Calculated properties

We ran r²SCAN-D4/SMD//B3LYP-D4 with no outer waters on the aqueous conversion of [NiCl3(OH)(H2O)]²⁻ (distorted trigonal bipyramidal, triplet) to [NiCl3(OH)]²⁻ (tetrahedral, triplet) (balanced with H2O(l)) (remark: not checked against measurements; a species may have a lower form) and found that its standard Gibbs free energy change at 25 °C is -11.5 kJ mol⁻¹.
We ran r²SCAN-D4/SMD//B3LYP-D4 with no outer waters on the aqueous conversion of [Cu(C6H4N3)(H2O)] (linear, singlet, ligand bound by 1 ring N) to [Cu(C6H5N3)(OH)] (linear, singlet, ligand bound by 1 ring N, protonated at ring N) (balanced by liquid water; ligand, in any protonation state: benzotriazole) (remark: not checked against measurements) and found that its standard Gibbs free energy change at 25 °C is 1.0 kJ mol⁻¹.
When the aqueous conversion of [In(C6H6O7)(H2O)4]⁺ (pentagonal bipyramidal, singlet, ligand bound by 1 alcohol OH and 2 carboxyl O, protonated at carboxyl O and coordinated alcohol O) to [In(C6H6O7)(H2O)3]⁺ (octahedral, singlet, ligand bound by 1 alcohol OH and 2 carboxyl O, protonated at carboxyl O and coordinated alcohol O) (balanced by liquid water; ligand, in any protonation state: citrate) is calculated with r²SCAN-D4/SMD//B3LYP-D4 with no outer waters (remark: not checked against measurements), the standard Gibbs free energy change at 25 °C is -5.9 kJ mol⁻¹.
We ran ωB97M-V/SMD//B3LYP-D4 with no outer waters on the aqueous conversion of [Co(C2HO4)(H2O)5]⁺ (octahedral, quartet, ligand bound by 1 carboxyl O, protonated at carboxyl O) to [Co(C2HO4)(H2O)4]⁺ (octahedral, quartet, ligand bound by 2 carboxyl O, protonated at carboxyl O) (balanced by liquid water; ligand, in any protonation state: oxalate) (remark: not checked against measurements) and found that its standard Gibbs free energy change at 25 °C is -12.8 kJ mol⁻¹.
When the aqueous conversion of [B(C6H6O7)(OH)(H2O)] (tetrahedral, singlet, ligand bound by 1 alcohol O and 1 carboxyl O, protonated at carboxyl O ×2) to [B(C6H6O7)(OH)] (trigonal planar, singlet, ligand bound by 1 alcohol O and 1 carboxyl O, protonated at carboxyl O ×2) (balanced by liquid water; ligand, in any protonation state: citrate) is calculated with LC-ωPBE-D3(BJ)/SMD//B3LYP-D4 with no outer waters (remark: not checked against measurements), the standard Gibbs free energy change at 25 °C is -9.1 kJ mol⁻¹.
We ran LC-ωPBE-D3(BJ)/SMD//B3LYP-D4 with no outer waters on the aqueous conversion of [ReO2(O2)(OH)(H2O)] (roughly octahedral, singlet, ligand bound by 2 O) to [ReO3(HO2)] (tetrahedral, singlet, ligand bound by 1 O, protonated at O) (balanced by liquid water; ligand, in any protonation state: peroxide) (remark: not checked against measurements) and found that its standard Gibbs free energy change at 25 °C is -7.6 kJ mol⁻¹.
When the aqueous conversion of [Cu(C3H4N2)2]⁺ (linear, singlet, ligand bound by 2 ring N, protonated at ring N ×2) to [Cu(C3H4N2)2(H2O)]⁺ (T-shaped, singlet, ligand bound by 2 ring N, protonated at ring N ×2) (balanced by liquid water; ligand, in any protonation state: pyrazole) is calculated with PBE0-D3(BJ)/SMD//B3LYP-D4 with no outer waters (remark: not checked against measurements), the standard Gibbs free energy change at 25 °C is 11.2 kJ mol⁻¹.
When the aqueous conversion of [CoCl2(H2O)4] (octahedral, quartet) to [CoCl2(H2O)3] (trigonal bipyramidal, quartet) (balanced by liquid water) is calculated with ωB97M-V/SMD//B3LYP-D4 with no outer waters (remark: not checked against measurements), the standard Gibbs free energy change at 25 °C is -1.1 kJ mol⁻¹.
We ran r²SCAN-D4/SMD//B3LYP-D4 with no outer waters on the aqueous conversion of [Ru(C6H5O3)(H2O)4]²⁺ (octahedral, doublet, ligand bound by 1 carbonyl O and 1 phenolic O) to [Ru(C6H6O3)(OH)(H2O)4]²⁺ (octahedral, doublet, ligand bound by 1 phenolic O, protonated at carbonyl O) (balanced by liquid water; ligand, in any protonation state: maltolate) (remark: not checked against measurements) and found that its standard Gibbs free energy change at 25 °C is 31.9 kJ mol⁻¹.
We ran ωB97M-V/SMD//B3LYP-D4 with no outer waters on the aqueous conversion of [In(C6H5O7)(OH)(H2O)2]⁻ (distorted octahedral, singlet, ligand bound by 1 alcohol OH and 2 carboxyl O, protonated at coordinated alcohol O) to [In(C6H5O7)(OH)(H2O)]⁻ (trigonal bipyramidal, singlet, ligand bound by 1 alcohol O and 2 carboxyl O, protonated at carboxyl O) (balanced by liquid water; ligand, in any protonation state: citrate) (remark: not checked against measurements) and found that its standard Gibbs free energy change at 25 °C is 15.1 kJ mol⁻¹.
We ran ωB97M-V/SMD//B3LYP-D4 with 12 explicit outer waters and a learned potential's vibrations on the aqueous conversion of [Sc(H2PO4)(H2O)5]²⁺ (octahedral, singlet, ligand bound by 1 phosphoryl O, protonated at phosphoryl O ×2) to [Sc(H2PO4)(H2O)6]²⁺ (capped trigonal prismatic, singlet, ligand bound by 1 phosphoryl O, protonated at phosphoryl O ×2) (balanced by liquid water; ligand, in any protonation state: phosphate) (remark: not checked against measurements; unsure by about 10 kJ/mol) and found that its standard Gibbs free energy change at 25 °C is 21.0 kJ mol⁻¹.
When the aqueous conversion of [Sn(C3H4N2)(H2O)3]²⁺ (seesaw, singlet, ligand bound by 1 ring N, protonated at ring N) to [Sn(C3H4N2)(H2O)5]²⁺ (pentagonal pyramidal, singlet, ligand bound by 1 ring N, protonated at ring N) (balanced by liquid water; ligand, in any protonation state: imidazole) is calculated with ωB97M-V/SMD//B3LYP-D4 with 12 explicit outer waters and a learned potential's vibrations (remark: not checked against measurements; unsure by about 10 kJ/mol), the standard Gibbs free energy change at 25 °C is 16.0 kJ mol⁻¹.